First-principles data

Crystal	Symmetry	System	Theory	Closest C-Ru contact [angstrom]	Closest C-Al contact [angstrom]	C–vacancy distance (vacancy on the nearest ideal Al site) [angstrom]
Ru2Al3	No. 139	bound C–vacancy pair, with the vacancy on the Al site,, most favorable of the nonequivalent Al sites, C surrounded by 4 Ru and 1 Al atoms	DFT-r2SCAN	2.05	2.10	0.93